{"formula": "Nb14MoIn", "sg": "P4/mmm, #123", "xc": "HSE06", "N(E) within ~0.4 eV of EF [states/eV per atom]": 0.838}
{"formula": "In3AlN3As", "sg": "Pm", "xc": "optPBE-vdW", "N(E) within ~0.4 eV of EF [states/eV per atom]": 0.149}